Calculated properties

Formula, Case, Theory, Remark, Result
gaseous Ru(NMe2)2, name: bis(dimethylamido)ruthenium, CCSD(T)//ωB97X-D3(BJ), not checked against measurements, VIE 6.44 eV; AIE 6.24 eV; vertical electron affinity 0.71 eV
gaseous (SiCl3)2O, name: hexachlorodisiloxane, CCSD(T)//ωB97X-D3(BJ), -, VIE 12.01 eV; AIE 11.04 eV; adiabatic electron affinity EA_ad 0.67 eV
gaseous Fe(dmbd)(CO)3, "name: tricarbonyl(2,3-dimethylbutadiene)iron", r2SCAN-D4//ωB97X-D3(BJ), not checked against measurements; the double hybrid and the other functionals disagree, VIE 8.00 eV; AIE 7.50 eV; EA_ad (rearranged anion structure) 0.84 eV; anion vertical detachment energy (after anion rearrangement) 2.55 eV
gaseous TaCl5(PH3), name: pentachloro(phosphine)tantalum, CCSD(T)//ωB97X-D3(BJ), not checked against measurements, VIE 10.59 eV; vertical electron affinity 2.06 eV; adiabatic electron affinity EA_ad 2.42 eV; anion vertical detachment energy 2.73 eV